Simulation summary

Calculations on CO2 (Pbcn) with HSE06+D3 (remark: doubtful) yield a hole mass (harmonic mean over directions) of 3.505 m_e.

With r2SCAN+D3(BJ), we obtain for Na2Ba2UO2S4 (P-1) (+3.6% uniaxial strain along [001]) a hole mass (harmonic mean over directions) of 1.461 m_e, an energy relative to the unstrained cell of 3.759 meV/atom and a uniaxial stress, positive in tension of 1.511 GPa.

Calculations on Sn2MgO3 (C2/m) (-3% biaxial strain in the (001) plane) with DFT-LDA yield a hole mass (harmonic mean over directions) of 0.916 m_e.

With vdW-DF2, we obtain for BiGaRh2Nb2 (I-42d) a hole mass (harmonic mean over directions) of 0.473 m_e.

With r²SCAN, we obtain for KCrTeO6 (P312) (at 5 GPa) a hole mass (harmonic mean over directions) of 2.269 m_e and a largest spin moment on one atom of 1.159 μB.

With r²SCAN, we obtain for scheelite VLuO4 (+2.25% shear strain between [001] and [100]) a hole mass (harmonic mean over directions) of 2.108 m_e, an energy relative to the unstrained cell of 1.193 meV/atom and a shear stress of 1.431 GPa.

With HSE06+D3, we obtain for SiH3F2NOS (P-1) (at 0.5 GPa) (remark: doubtful) a hole mass (harmonic mean over directions) of 3.075 m_e.

With r2SCAN+D3(BJ)-ATM, we obtain for Ba2Si3O8 (P21) (+1.5% biaxial strain in the (001) plane) (remark: doubtful) a hole mass (harmonic mean over directions) of 5.102 m_e.

Calculations on AuLiSe (Cmcm) with r²SCAN yield a hole mass (harmonic mean over directions) of 0.425 m_e.

Calculations on C18H19F2FeN6O3S2 (Cc) with optPBE-vdW (remark: doubtful) yield a hole mass (harmonic mean over directions) of 8.144 m_e.

Calculations on Hg3BeTe3S (R3m) with DFT-LDA (remark: doubtful: the gap is so narrow that the bands may be inverted) yield a hole mass (harmonic mean over directions) of 0.114 m_e.

Calculations on beta-O (R-3m) (+1% biaxial strain in the (0001) plane) with r2SCAN+D3(BJ) (remark: doubtful: two programs disagree under rVV10) yield a hole mass (harmonic mean over directions) of 4.815 m_e.

Calculations on K4CuAgSbBi (Cm) (+1.5% uniaxial strain along [001]) with r²SCAN yield a hole mass (harmonic mean over directions) of 1.358 m_e, an energy relative to the unstrained cell of 0.364 meV/atom and a uniaxial stress, positive in tension of 0.258 GPa.

Calculations on InBiCa2S5 (Cmc21) (at 4 GPa) with r²SCAN yield a hole mass (harmonic mean over directions) of 0.630 m_e.

Calculations on Mg2SnO4 (I-42d) with r²SCAN (remark: doubtful) yield a hole mass (harmonic mean over directions) of 2.978 m_e.

With HSE06+D3(BJ), we obtain for C8H32N4O16P4 (I-4) (at 2 GPa) (remark: doubtful) a hole mass (harmonic mean over directions) of 7.056 m_e.